| Crystal | Case | Method | Remark | Activation energy of diffusion [eV] |
|---|---|---|---|---|
| one oxygen atom introduced into the amorphous NbN structure | zero-point energy omitted, average of the model structures | DFT (r2SCAN) | not checked against measurements; a most stable site has a host atom moved to another place, and a lower one may have been missed; a cell of the glass isn't fully settled; the settled glass's own saddles weren't calculated, which makes the barrier unsure; for H in metallic glasses such barriers are mostly above the measured ones; a learned potential made the glass | 2.76 |
| one argon atom introduced into the amorphous Ru$_{50}$Ta$_{50}$ structure | in one cell, at the highest saddle of the easiest endless path, with nearby atoms Ru 2.32, Ta 2.34, Ru 2.39, Ta 2.70 Å away, without zero-point energy | DFT (r2SCAN) | not checked against measurements; a most stable site has a host atom moved to another place, and a lower one may have been missed; for H in metallic glasses such barriers are mostly above the measured ones; a learned potential made the glass | 2.60 |
| one boron atom introduced into the amorphous Ti$_{42}$Si$_8$N$_{50}$ structure | in one cell, at the highest saddle of the easiest endless path, with nearby atoms N 1.39, Si 1.90, Si 2.14, Ti 2.15 Å away, without zero-point energy | DFT (r2SCAN) | not checked against measurements; the glass itself settled at a site, which makes this unsure; a cell of the glass isn't fully settled; the settled glass's own saddles weren't calculated, which makes the barrier unsure; for H in metallic glasses such barriers are mostly above the measured ones; a learned potential made the glass | 3.10 |
| one chlorine atom introduced into the amorphous Ta$_4$N structure | in one cell, at the highest saddle of the easiest endless path, with nearby atoms Ta 2.47, Ta 2.47, Ta 2.49, Ta 2.51, Ta 2.62, Ta 2.98 Å away, without zero-point energy | DFT (r2SCAN) | not checked against measurements; a most stable site has a host atom moved to another place, and a lower one may have been missed; for H in metallic glasses such barriers are mostly above the measured ones; a learned potential made the glass | 2.67 |
| an extra Cl atom in amorphous Al60Ti40 | mean over cells, without zero-point energy | PBEsol on rescaled r2SCAN geometries | not checked against measurements; a site's energy may be too low, if the glass itself settled; a most stable site has a host atom moved to another place, and a lower one may have been missed; the glass itself settled at a site, which makes this unsure; the chain of hops may not join up in DFT; for H in metallic glasses such barriers are mostly above the measured ones; a learned potential made the glass | 2.09 |
| one sulfur atom introduced into the amorphous Ti$_{42}$Si$_8$N$_{50}$ structure | in one simulation cell, at the highest saddle point of the most favorable long-range diffusion path, 2.15, 2.33 and 2.52 Å from neighboring Ti atoms, excluding zero-point energy | DFT (r2SCAN) | not checked against measurements; a site's energy may be too low, if the glass itself settled; a most stable site has a host atom moved to another place, and a lower one may have been missed; for H in metallic glasses such barriers are mostly above the measured ones; a learned potential made the glass | 3.38 |
| one chlorine atom introduced into the amorphous Ru$_{72}$B$_{28}$ structure | in one cell, at the highest saddle of the easiest endless path, with nearby atoms B 1.82, Ru 2.24, Ru 2.25, Ru 2.30, Ru 2.51, Ru 2.76, Ru 2.79, Ru 2.87 Å away, without zero-point energy | PBEsol on rescaled r2SCAN geometries | not checked against measurements; a most stable site has a host atom moved to another place, and a lower one may have been missed; for H in metallic glasses such barriers are mostly above the measured ones; a learned potential made the glass | 2.17 |